DFT results

Compound; Space group; System; Theory; Remark; Result
Sr5AgO6; C2/m; neutral Sr interstitial, 36-atom cell; r²SCAN; doubtful: a label or description may not fit the structure that was computed; electronic density of states near the Fermi level (within about 0.4 eV) 0.234 states/eV per atom
LiRhS2; P-3m1; (10-10) surface, 9.3 Å film; r²SCAN; -; E_vac − E_VBM 5.37 eV
ordered Ga0.2Al0.8P0.8As0.2; Imm2; (100) surface, 7.8 Å film; HSE06; -; E_vac − E_VBM 6.11 eV
TiAl5; C2/m; (010) surface, 12.8 Å film; PBEsol+DMFT; -; "maximum long-time d-shell magnetic moment in the paramagnetic phase 0.255 Bohr magnetons; largest instantaneous d-shell magnetic moment 1.686 Bohr magnetons; quasi-particle mass in units of the bare band mass 1.149"